First-principles data

r²SCAN gives Bi8GaB23S48 (space group P1) an E$_{f}$ of -0.46 eV atom⁻¹.